DFT results

- interstitial O in amorphous In-Ga-Zn-O with an In:Ga:Zn atomic ratio of 2:1:2, at a site where it rests at charge 0 as a peroxide ion, with O bonded to Zn at 1.99 Å, Zn at 2.05 Å, and O bonded to Ga at 2.10 Å, In at 2.24 Å, Zn at 2.25 Å: DD-PBE0 (remark: a learned potential made the glass; not checked against measurements, and a related check on crystals missed; a single hole may be bound too weakly; one site in one model) U_eff -1.44 eV
- vacant N site near the interface of Si3N4 on both polar faces of GaN, 3.7 Å into amorphous Si3N4 from interface 2 (N face, (000-1), of GaN), site bonded to 3 Si: HISS (remark: one site in one model; includes a wider rearrangement of the stack; the carrier is trapped on other atoms nearby; not converged with the cell's size; the same calculation in HSE06 missed its lab check) Hubbard U of the defect level, U_eff, with q = +1 as the middle charge state -0.76 eV, Hubbard U of the defect level, U_eff, with q = 0 as the middle charge state 0.99 eV
- hydrogen interstitial near the interface between orthorhombic HfO2(100) and amorphous SiO2, depth of 6.4 Å in amorphous SiO2 from interface 1, 1 O neighbor(s) in charge state +1, 1 Si neighbor(s) in charge state -1: r2SCAN meta-GGA (remark: one site in one model; the H stays a proton, with its electrons on the stack's own atoms; its depth differs with its charge; the same calculation in HSE06 missed its lab check) Hubbard U of the defect level, U_eff, with q = 0 as the middle charge state -0.86 eV
- N_O near the a-Al2O3/a-InGaZnO4 interface, distance to interface 2 = 6.6 Å, in a-InGaZnO4, nearest neighbors 2 × Ga, 1 × In, 1 × Zn: HISS (remark: one site in one model; includes a wider rearrangement of the stack; not converged with the cell's size; an unsure charge correction; its depth differs with its charge; the same calculation in HSE06 missed its lab check) Hubbard U of the defect level, U_eff, with q = +3 as the middle charge state -0.31 eV, Hubbard U of the defect level, U_eff, with q = +2 as the middle charge state -0.72 eV, Hubbard U of the defect level, U_eff, with q = +1 as the middle charge state 0.24 eV
- vacant Al site near the interface of SiO2 on both polar faces of Al0.25Ga0.75N, depth 1.4 Å in Al0.25Ga0.75N, interface 2 = N-polar (000-1) Al0.25Ga0.75N meeting SiO2, 4 N nearest neighbours: TASK (remark: one site in one model; the defect moves or rebonds away from this site; includes a wider rearrangement of the stack; not converged with the cell's size; the same calculation in HSE06 missed its lab check) Hubbard U of the defect level, U_eff, with q = +3 as the middle charge state 0.44 eV, Hubbard U of the defect level, U_eff, with q = +2 as the middle charge state 1.05 eV, Hubbard U of the defect level, U_eff, with q = +1 as the middle charge state 0.69 eV
- As monovacancy near the interface of HfO2-capped, In-terminated InAs(001), d = 5.0 Å from interface 1 on the InAs side, upper InAs (001) face with cation termination contacting HfO2, 4×In coordination: TASK (remark: one site in one model; the defect moves or rebonds away from this site; not converged with the cell's size; the same calculation in HSE06 missed its lab check) Hubbard U of the defect level, U_eff, with q = -2 as the middle charge state -0.19 eV
- extra hydrogen atom in an interstitial position near the SiO2/SiC(11-20) boundary (4H polytype), depth 6.8 Å on the 4H-SiC side of interface 1, 1-C/1-Si bonded at q = +1, 4-fold Si bonded at q = -1: r2SCAN meta-GGA (remark: one site in one model; its depth differs with its charge; the same calculation in HSE06 missed its lab check) Hubbard U of the defect level, U_eff, with q = 0 as the middle charge state -1.10 eV
- O interstitial in amorphous InGaZnO4 (cooling rate 270 K/ps), site whose q = 0 relaxed structure is a peroxide, cation distances 1.94 Å (Zn) and 1.98 Å (Zn) for one O, 1.93 Å (Zn) and 2.15 Å (In) for the other: HSE06 hybrid DFT (remark: a learned potential made the glass; not checked against measurements, and a related check on crystals missed; a single hole may be bound too weakly; one site in one model; includes a lasting rearrangement of the glass) U_eff -0.39 eV
- interstitial O in amorphous In-Ga oxide (In:Ga = 2:1), at a site where it rests at charge 0 as a peroxide ion, with O bonded to Ga at 2.14 Å, In at 2.24 Å, In at 2.44 Å, and O bonded to Ga at 2.05 Å, In at 2.23 Å, In at 2.40 Å, In at 2.63 Å: HSE06 hybrid DFT (remark: a learned potential made the glass; not checked against measurements, and a related check on crystals missed; a single hole may be bound too weakly; one site in one model; a lower form of another sort isn't counted) U_eff -0.44 eV
- V_Ge center in the near-interface region of SiO2-on-Si0.5Ge0.5(001) with Si0.5Ge0.5 strained in plane to Si, at a depth of 6.4 Å in the Si0.5Ge0.5 from interface 1, with 2 Ge + 2 Si as nearest neighbors: HSE06 hybrid DFT (remark: one site in one model; a nearby site is lower; a lower state of another sort isn't counted; the defect moves or rebonds away from this site; this method missed its lab check) Hubbard U of the defect level, U_eff, with q = -3 as the middle charge state 0.25 eV
- N-vacancy defect near the interface between Al2SiO5 and GaN(0001), GaN (000-1) N-face against Al2SiO5, interface 2, 6.1 Å into GaN, site bonded to 4 Ga: HSE06 hybrid DFT (remark: one site in one model; not converged with the cell's size; an unsure charge correction; this method missed its lab check) Hubbard U of the defect level, U_eff, with q = +2 as the middle charge state -0.29 eV
- interstitial O in amorphous In-Ga-Zn-O with an In:Ga:Zn atomic ratio of 5:1:3, site whose relaxed q = 0 state is a peroxy group, bonds in Å: first O to Zn 1.97 and In 2.35, second O to In 2.11 and 2.16: r2SCAN meta-GGA (remark: a learned potential made the glass; not checked against measurements, and a related check on crystals missed; a single hole may be bound too weakly; one site in one model) U_eff 0.03 eV
- O vacancy near the interface of amorphous Al2O3 on monolayer WSe2, at a depth of 4.8 Å in amorphous Al2O3 from interface 1, 3-fold coordinated by Al: HSE06+D3(BJ) (remark: one site in one model; includes a wider rearrangement of the stack; a lower structure may be missing; this method missed its lab check) Hubbard U of the defect level, U_eff, with q = +1 as the middle charge state -1.34 eV
- vacant In site close to the coherent, pseudomorphic In0.5Ga0.5As/InP(001) interface, 2.2 Å inside the In0.5Ga0.5As layer from interface no. 1, 4-fold As coordination: HSE06 hybrid DFT (remark: one site in one model; the defect moves or rebonds away from this site; this method missed its lab check) Hubbard U of the defect level, U_eff, with q = +2 as the middle charge state -0.54 eV
- vacancy on the Si site near the interface of the HfO2/SiO2 layers on Si(110), 0.8 Å into the Si from interface 1, the upper (110) face of Si against SiO2, at a site bonded to 1 O + 3 Si: TASK (remark: one site in one model; includes a wider rearrangement of the stack; the carrier is trapped on other atoms nearby; the same calculation in HSE06 missed its lab check) Hubbard U of the defect level, U_eff, with q = 0 as the middle charge state 2.25 eV, Hubbard U of the defect level, U_eff, with q = -1 as the middle charge state 0.56 eV
- interstitial H near the interface of amorphous La2O3 on amorphous SiO2, 4.0 Å into the amorphous La2O3 from interface 1, bonded to 1 O at charge +2, bonded to 2 La at charge -1: HSE06 hybrid DFT (remark: one site in one model; the H stays a proton, with its electrons on the stack's own atoms; not converged with the cell's size; a charge may be bound only by the small cell; its depth differs with its charge; this method missed its lab check) Hubbard U of the defect level, U_eff, with q = +1 as the middle charge state 3.37 eV
- interstitial H near the interface of pseudomorphic Si on Si0.75Ge0.25(001), 4.1 Å into Si, measured from interface 1, 2 Si bonds (q = +1), 1 Si bonds (q = -1): HISS (remark: one site in one model; the same calculation in HSE06 missed its lab check) Hubbard U of the defect level, U_eff, with q = 0 as the middle charge state -0.19 eV
- O monovacancy near the interface of Al2O3-capped, As-terminated In0.5Ga0.5As(001), interface 1 (upper In0.5Ga0.5As(001), As-terminated, against Al2O3) + 1.8 Å into a-Al2O3, site with 4 bonded Al: TASK (remark: one site in one model; the same calculation in HSE06 missed its lab check) Hubbard U of the defect level, U_eff, with q = -1 as the middle charge state -0.09 eV
- Zn_Hf near the a-HfO2/a-InGa3Zn2O8 interface, at a depth of 1.7 Å in amorphous HfO2 from interface 1, 6-fold coordinated by O: HSE06 hybrid DFT (remark: one site in one model; involves a charge at which the stack's own anions bond to each other; not converged with the cell's size; this method missed its lab check) Hubbard U of the defect level, U_eff, with q = -1 as the middle charge state -1.00 eV
- H_i close to the Ge(001)–Al2O3 boundary, d = 6.8 Å into Ge, interface 2, lower Ge (001)/Al2O3, q = +1: bonded to 2 Ge, q = -1: bonded to 1 Ge: HSE06 hybrid DFT (remark: one site in one model; not converged with the cell's size; this method missed its lab check) Hubbard U of the defect level, U_eff, with q = 0 as the middle charge state -0.16 eV
- P on Si's site near the interface of SiO2 on Si(001) (model 3), at a depth of 1.5 Å in amorphous SiO2 from interface 2, 4-fold coordinated by O: r2SCAN meta-GGA (remark: one site in one model; includes a wider rearrangement of the stack; not converged with the cell's size; the same calculation in HSE06 missed its lab check) Hubbard U of the defect level, U_eff, with q = 0 as the middle charge state 0.04 eV
- V_Ga close to the interface of Al2O3 on the Ga-terminated (001) face of GaAs, site 0.1 Å inside GaAs from interface 1, where the upper (001) face of GaAs, terminated by cations, meets Al2O3, with 2 As and 3 O nearest neighbours: HISS (remark: one site in one model; includes a wider rearrangement of the stack; the defect moves or rebonds away from this site; not converged with the cell's size; the same calculation in HSE06 missed its lab check) Hubbard U of the defect level, U_eff, with q = 0 as the middle charge state -0.09 eV
- Zn_Si near the a-SiO2/a-InGaZnO4 interface, at a depth of 5.3 Å in amorphous SiO2 from interface 1, 4-fold coordinated by O: TASK (remark: one site in one model; involves a charge at which the stack's own anions bond to each other; the same calculation in HSE06 missed its lab check) Hubbard U of the defect level, U_eff, with q = -1 as the middle charge state 0.76 eV
- oxygen interstitial near the interface between orthorhombic Hf0.5Zr0.5O2(100) and amorphous SiO2, within amorphous SiO2, 4.8 Å off interface 1, attached to 2 Si in charge state q = 0, to 2 Si in charge state q = -2: r2SCAN meta-GGA (remark: one site in one model; the defect moves or rebonds away from this site; its depth differs with its charge; the same calculation in HSE06 missed its lab check) Hubbard U of the defect level, U_eff, with q = -1 as the middle charge state 0.06 eV
- gallium on the arsenic site near the HfO2/GaAs(110) interface, 1.1 Å into the GaAs from interface 1, the upper (110) face of GaAs against HfO2, site bonded to 3 Ga + 1 Hf: TASK (remark: one site in one model; not converged with the cell's size; the same calculation in HSE06 missed its lab check) Hubbard U of the defect level, U_eff, with q = 0 as the middle charge state 1.38 eV, Hubbard U of the defect level, U_eff, with q = -1 as the middle charge state 0.04 eV
- C_Hf near the a-HfO2/a-InGaZn4O7 interface, at a depth of 1.2 Å in amorphous HfO2 from interface 1, 5-fold coordinated by O: HISS (remark: one site in one model; includes a wider rearrangement of the stack; involves a charge at which the stack's own anions bond to each other; the same calculation in HSE06 missed its lab check) Hubbard U of the defect level, U_eff, with q = +1 as the middle charge state -1.29 eV
- a Ga vacancy near the interface of HfO2 on GaN(0001), 0.9 Å into the GaN from interface 1, the Ga face, (0001), of GaN against HfO2, at a site bonded to 3 N + 1 O: HSE06 hybrid DFT (remark: one site in one model; the defect moves or rebonds away from this site; includes a wider rearrangement of the stack; not converged with the cell's size; this method missed its lab check) Hubbard U of the defect level, U_eff, with q = +3 as the middle charge state 1.07 eV, Hubbard U of the defect level, U_eff, with q = +2 as the middle charge state 0.02 eV, Hubbard U of the defect level, U_eff, with q = +1 as the middle charge state 0.72 eV, Hubbard U of the defect level, U_eff, with q = 0 as the middle charge state -1.13 eV
- O_i near the a-ZrO2/a-Al2O3 interface, 0.2 Å deep in amorphous Al2O3 measured from interface 2, 0 state with 1 Al, 1 O and 2 Zr neighbours, -2 state with 2 Al and 1 Zr neighbours: TASK (remark: one site in one model; the defect moves or rebonds away from this site; not converged with the cell's size; its depth differs with its charge; the same calculation in HSE06 missed its lab check) Hubbard U of the defect level, U_eff, with q = -1 as the middle charge state -0.39 eV
- self-trapped holes (a peroxide at charge +2) in amorphous Ga-Zn oxide (Ga:Zn = 1:5), within a few angstroms of a valence-band-edge oxygen atom, originally with zinc neighbors at 1.90, 1.98, 1.98 and 2.01 Å: HISS (remark: a learned potential made the glass; not checked against measurements, and a related check on crystals missed; a single hole may be bound too weakly; one site in one model; includes a lasting rearrangement of the glass) U_eff -1.02 eV
- O at an interstitial site in amorphous Ga-Zn oxide (Ga:Zn = 2:1 at. ratio), site stable as a peroxide ion at charge 0, where one O sits 1.96 Å from Ga and 2.02 Å from Zn and the other 1.98 Å from Zn and 1.98 Å from Ga: HSE06 hybrid DFT (remark: a learned potential made the glass; not checked against measurements, and a related check on crystals missed; a single hole may be bound too weakly; one site in one model; includes a lasting rearrangement of the glass) U_eff -1.00 eV
- Ga vacancy near the interface of SiO2 on the polar faces of GaN, GaN (0001) Ga-face against SiO2, interface 1, 6.0 Å into GaN, site bonded to 4 N: HSE06 hybrid DFT (remark: one site in one model; not converged with the cell's size; an unsure charge correction; this method missed its lab check) Hubbard U of the defect level, U_eff, with q = -1 as the middle charge state 0.39 eV, Hubbard U of the defect level, U_eff, with q = -2 as the middle charge state 0.39 eV
- C_i near the a-Al2O3/a-InGaZn4O7 interface, 1.8 Å into amorphous InGaZn4O7 from interface 1, bonded to 3 O at charge +4 and to 1 O + 2 Zn at charge 0: HISS (remark: one site in one model; not converged with the cell's size; its depth differs with its charge; the same calculation in HSE06 missed its lab check) Hubbard U of the defect level, U_eff, with q = +3 as the middle charge state -1.33 eV, Hubbard U of the defect level, U_eff, with q = +2 as the middle charge state 2.07 eV, Hubbard U of the defect level, U_eff, with q = +1 as the middle charge state -1.19 eV